We ran ωB97M-V/SMD//B3LYP-D4 on OH⁻ attack on a ScF2(H2O)-OSc(OH)2(H2O) cluster representing Sc2O3 with Sc–O bond rupture in aqueous medium (with 3 extra water molecules treated explicitly, 1 mol L⁻¹ etchant, via hydrolysis) (remark: this method missed its lab check; includes the metal's uptake of water; the metal may hold too few waters; forms with a further bridge, which can be much lower, were left out) and found that its electronic energy of the transition state relative to the separated reactants (Sc-O breaks and H transfer) is -142.2 kJ/mol.